First-principles data

At the r2SCAN+rVV10 level, an isolated Mn adatom on Mo(110) shows a distance to the closest Mo atom at the energetically most favorable site of 2.61 Å, a height above the topmost atom of the clean surface at the most stable adsorption site of 2.06 Å, a Bader partial charge at the energetically preferred site of 0.23 e and a Hirshfeld spin moment (absolute value) of the adsorbed atom at its global-minimum adsorption site of 4.39 μ_B.